MgGa2As2 (R-3m, rhombohedral) was studied in a learned potential, on a structure that the potential relaxed and DFT didn't, where its V_MLIP (MLIP-relaxed geometry, not DFT-relaxed) equals 21.03 Å^3/atom, its MLFF formation energy E_form of the MLFF-optimised structure without DFT re-optimisation equals -0.425 eV per atom and its ΔE_MLIP vs. competing phases (MLIP-relaxed, not DFT-relaxed) equals 82 meV/atom.
Hf2TiMo4PtB8 (Pmmm, orthorhombic) was studied in a learned potential, on a structure that the potential relaxed and DFT didn't, where its V_MLIP (MLIP-relaxed geometry, not DFT-relaxed) equals 10.80 Å^3/atom, its MLFF formation energy E_form of the MLFF-optimised structure without DFT re-optimisation equals -0.724 eV per atom and its ΔE_MLIP vs. competing phases (MLIP-relaxed, not DFT-relaxed) equals 66 meV/atom.
Y2MoO5 (Pnma) was studied in a learned potential, on a structure that the potential relaxed and DFT didn't, where its V_MLIP (MLIP-relaxed geometry, not DFT-relaxed) equals 13.73 Å^3/atom, its MLFF formation energy E_form of the MLFF-optimised structure without DFT re-optimisation equals -3.122 eV per atom and its ΔE_MLIP vs. competing phases (MLIP-relaxed, not DFT-relaxed) equals 189 meV/atom.
Within a learned potential, on a structure that the potential relaxed and DFT didn't, Re2IrC (P-6m2, hexagonal) is found to have a V_MLIP (MLIP-relaxed geometry, not DFT-relaxed) of 12.11 Å^3/atom, a MLFF formation energy E_form of the MLFF-optimised structure without DFT re-optimisation of 0.001 eV per atom and a ΔE_MLIP vs. competing phases (MLIP-relaxed, not DFT-relaxed) of 187 meV/atom.